Task: estimate the LDA result for FePS3 (iron thiophosphate) (space group No. 12).
Answer: net moment 0.71 μB per atom

Task: estimate the r2SCAN result for the (010) surface plane of TiVO4 (space group No. 65) (13.2 Å slab).
Answer: net moment 0.17 μB per atom

Q: What does r2SCAN give for TiHf2NbO8 (space group C2/m)?
A: The net moment is 0.08 μB per atom.

Task: estimate the PBEsol result for the (100) surface plane of O'3-sodium nickelate (7.5 Å slab).
Answer: net moment 0.25 μB per atom

Task: estimate the PBE result for NdGaO3 (space group R-3c).
Answer: net moment 0.60 μB per atom

Q: What does r2SCAN give for the (110) surface plane of Cr3Si (trichromium silicide) (space group No. 225) (6.0 Å slab) (remark: doubtful)?
A: The net moment is 0.63 μB per atom.

Q: What does PBEsol give for elpasolite Cs2KCrF6?
A: The net moment is 0.30 μB per atom.

Q: What does rev-vdW-DF2 give for Ta2TiVO8 (space group No. 8)?
A: The net moment is 0.20 μB per atom.

Task: estimate the PBEsol result for the (001) surface of NiWO4 (space group P2/c) (9.8 Å film).
Answer: net moment 0.33 μB per atom

Task: estimate the SCAN result for LuTiB2O6 (space group No. 148).
Answer: net moment 0.10 μB per atom

Q: What does PBEsol give for the (100) surface plane of MgFeF4 (space group No. 65) (10.0 Å slab)?
A: The net moment is 0.67 μB per atom.

Q: What does PBE+D3(BJ) give for a two-dimensional crystal of tolbachite (cupric chloride) (2-layer)?
A: The net moment is 0.33 μB per atom.

Task: estimate the optB88-vdW result for Ba2LaRuO6 (space group No. 148).
Answer: net moment 0.30 μB per atom

Task: estimate the r2SCAN result for a (110)-oriented slab of FeAl (iron monoaluminide) (about 8 Å thick, with rhodium in place of the outermost aluminum).
Answer: net moment 1.61 μB per atom

Q: What does PBEsol give for the (001) surface of Fe3Ni2 (space group Immm) (6.6 Å film)?
A: The net moment is 1.89 μB per atom.

Task: estimate the PBE result for the (11-20) surface plane of Co3Ge2 (space group No. 187) (5.8 Å slab).
Answer: net moment 0.57 μB per atom